Task: estimate the RPBE//rev-vdW-DF2 result for CH3OH adsorbed on Mo(321) precovered with 1.2 PhEt per nm² (1.67 nm² cell, PhEt: ethylbenzene) (remark: the same calculation in rev-vdW-DF2 missed its lab check on clean surfaces; the clean surface's cell may differ in width).
Answer: adsorption energy relative to that on the clean surface (positive = destabilized) 0.26 eV

Task: estimate the RPBE//rev-vdW-DF2 result for Rh(C2H4)2Cp adsorbed on Rh(211) precovered with 7.9 NH per nm² (simulation cell of 1.78 nm² in the surface plane) (remark: the same calculation in rev-vdW-DF2 missed its lab check on clean surfaces; it binds differently on the clean surface).
Answer: adsorption energy relative to that on the clean surface (positive = destabilized) 0.57 eV

Q: What does RPBE//rev-vdW-DF2 give for adsorbed OH on Ir(211) bearing 1.6 preadsorbed 1,1,1,5,5,5-hexafluoroacetylacetonate (hfac) groups per nm² (1.82 nm² cell, hfac: hexafluoroacetylacetonate) (remark: the same calculation in rev-vdW-DF2 missed its lab check on clean surfaces; the clean surface's cell may differ in width)?
A: The adsorption energy relative to that on the clean surface (positive = destabilized) is 0.06 eV.

Task: estimate the rev-vdW-DF2 result for adsorbed N₂O on Ru(0001) with preadsorbed Cl at 5.9 atoms/nm² (simulation cell of 1.02 nm² in the surface plane) (remark: this method missed its lab check on clean surfaces; an adsorbed state may be short-lived).
Answer: adsorption energy relative to that on the clean surface (positive = destabilized) 0.54 eV